Compound & Symmetry & Theory & Shear modulus [GPa] & Young's modulus [GPa] \\
\hline
tetragonal Ni-Ir-Pt compound Ni$_2$Ir$_3$Pt$_3$ & P4/nmm, No. 129 & DFT-r2SCAN & 142 & 365 \\
LaCeNiCu2 & Cmcm & DFT-PBEsol & 17 & 47 \\
hexagonal TiHf$_{11}$Mg$_{11}$NaB$_{48}$ & P6/mmm, No. 191 & DFT-PBEsol & 144 & 343 \\
orthorhombic SnCu$_2$BaSeS$_3$ & Ama2, No. 40 & DFT-r2SCAN & 26 & 65 \\
tetragonal niobium oxide (Nb$_4$O$_5$) & P4$_2$/nmc, No. 137 & r2SCAN+rVV10 & 128 & 328 \\
orthorhombic AcLuGdO$_3$N & Pnma, No. 62 & DFT-r2SCAN & 73 & 187 \\
Zr30In5CBi18 & P-31m & DFT-r2SCAN & 55 & 138 \\
CuAsO2 & Pbcm & r2SCAN+rVV10 & 20 & 49 \\
cubic hafnium cobalt beryllium silicide (Hf$_3$Co$_4$Be$_7$Si) & Fm$\bar{3}$m, No. 225 & DFT-r2SCAN & 95 & 238 \\
rhombohedral Ta$_2$BS$_2$ & R$\bar{3}$m, No. 166 & DFT-PBEsol & 44 & 107 \\
Ba5(BO3)3Br & C2221 & r2SCAN+rVV10 & 22 & 60 \\
cubic radium niobium oxide (RaNbO$_3$) & Pm$\bar{3}$m, No. 221 & r2SCAN+rVV10 & 104 & 264 \\